Cu3SiTe4 (space group I-42m, tetragonal), neutral V_Cu center (site 2 of 2), 32-site supercell
functional: HSE06 hybrid DFT
electronic density of states near the Fermi level (within about 0.4 eV): 0.452 states/eV per atom

CaAg3Ga2 (space group P6/mmm, hexagonal), Al_Ga center, 1 of 12 replaced
functional: DFT-LDA
electronic density of states near the Fermi level (within about 0.4 eV): 0.399 states/eV per atom

Nb4MoCN4 (space group P3m1, trigonal), vanadium substitutional on niobium (site 2 of 4), 1 of 16 replaced
functional: TM
electronic density of states near the Fermi level (within about 0.4 eV): 0.186 states/eV per atom

Fe2NiAl3 (space group P4/mmm, tetragonal), Cd_Al center (next to 6 Al and 8 Fe), 1 of 12 replaced
functional: AM05
electronic density of states near the Fermi level (within about 0.4 eV): 0.836 states/eV per atom
spin polarisation in the vicinity of the Fermi level: -40.35 %
net spin magnetic moment per cell: 4.48 μB
largest local magnetic moment (spin contribution): 0.604 μB

La4Cu3Bi8 (space group P-4m2)
functional: GGA-PBEsol
electronic density of states near the Fermi level (within about 0.4 eV): 0.411 states/eV per atom

SrYSb (space group I4/mmm), P substituting for Sb, 25% P
functional: GAM
electronic density of states near the Fermi level (within about 0.4 eV): 1.038 states/eV per atom

LaCo2BP (space group I4mm, tetragonal), neutral B_P center, 25-site supercell
functional: WC
electronic density of states near the Fermi level (within about 0.4 eV): 0.629 states/eV per atom

ZrTi2VN4 (space group F222), neutral Ti vacancy (site 1 of 2), 32-atom cell
functional: r²SCAN+rVV10
electronic density of states near the Fermi level (within about 0.4 eV): 0.328 states/eV per atom
net spin magnetic moment per cell: 0.000 μB
largest local magnetic moment (spin contribution): 1.704 μB

Co5Pt3Pd2 (space group P4/mmm, tetragonal), Fe_Co center (next to 4 Co and 8 Pt), dopant: Fe, 20%
functional: DFT-LDA
electronic density of states near the Fermi level (within about 0.4 eV): 1.168 states/eV per atom
spin polarisation in the vicinity of the Fermi level: -59.80 %
net spin magnetic moment per cell: 12.01 μB
largest local magnetic moment (spin contribution): 2.791 μB

Ni6AgS8 (space group R-3, rhombohedral), Se_S center (next to 1 Ag and 3 Ni), 1 of 16 replaced
functional: GGA-PBEsol
electronic density of states near the Fermi level (within about 0.4 eV): 0.573 states/eV per atom

tungsten (space group Im-3m, cubic), Na_W center, 1 of 32 replaced
functional: r²SCAN+SOC
electronic density of states near the Fermi level (within about 0.4 eV): 0.386 states/eV per atom

TaAu2Cu (space group P4/mmm, tetragonal), neutral O_i center, 32-site supercell
functional: BEEF-vdW
electronic density of states near the Fermi level (within about 0.4 eV): 0.556 states/eV per atom